Computed values

| Formula | Symmetry | System | Method | Remark | Result |
|---|---|---|---|---|---|
| cubic MnZrF6 | Fm-3m | -1% biaxial strain in the (001) plane | DFT-PBEsol | - | lowest optical phonon at the zone centre (negative if imaginary) -51.30 cm⁻¹ |
| GaAgSeTe | Cc, monoclinic | - | DFT-PBEsol | - | shear modulus (Hill average) 18.41 GPa; Young's modulus (Hill average) 49.60 GPa; Poisson's ratio (Hill average) 0.347; longitudinal speed of sound in a polycrystal 3.648 km/s; transverse speed of sound in a polycrystal 1.764 km/s |
| PtNa2Se2 | Cmc2_1, orthorhombic | -1.2% uniaxial strain along [010] | DFT (LDA) | - | volume 21.0 Å³ per atom |
| Ca3BaS4 | Cmmm, orthorhombic | +1.5% shear strain between [001] and [100] | DFT-PBEsol | - | lowest optical phonon at the zone centre (negative if imaginary) 87.84 cm⁻¹; mean electronic relative permittivity 5.225; long-wavelength refractive index (mean over directions) 2.286 |
| RuNiSrGe2 | I-4m2, tetragonal | +3% biaxial strain in the (001) plane | DFT-PBEsol | without LO-TO splitting | highest zone-center phonon frequency 268 cm⁻¹ |
| In2GaAlAs4 | I-42m | - | DFT-PBEsol | without LO-TO splitting | highest zone-center phonon frequency 327 cm⁻¹ |
| BiSeI | P6_3mc, hexagonal | - | PET-OMAD-S+D3(BJ) (machine-learned potential) | - | bulk modulus 29 GPa |
| AlWMo | Fmm2, orthorhombic | - | MACE-MPA-0 (machine-learned potential) | - | bulk modulus 211 GPa |